* Ni4SiGe3 in Pm: GGA-PBE formation energy per atom -0.4 eV/atom
* zinc thioaluminate (ZnAl2S4), ultrathin sheet, bilayer, one layer rotated by 180°, S directly above S: PBE+D3(BJ) density of states within about 0.2 eV of the Fermi energy 0.136 states/eV per atom, interlayer binding energy of the bilayer 0.488 J/m2
* CaBrCl in P2/m, 1 + 1 superlattice: DFT-LDA calculated band-gap energy 4.5 eV
* ZrTiCr2N4 in P4/mmm, 1 + 1 superlattice: GGA-PBE density of states within about 0.4 eV of the Fermi energy 0.380 states/eV per atom, spin polarization ratio near the Fermi energy 7.19 %, largest atomic spin magnetic moment 2.580 μB